NiS$_2$ (space group P2$_1$/c); PBE; magnetic moment 0.00 μB/atom